Calculated properties

[r2SCAN+U] MgCoF6 (R-3m), no spin: ρ_calc = 4.04 g cm⁻³, total density of states (TDOS) at E_F = 0.682 per eV per atom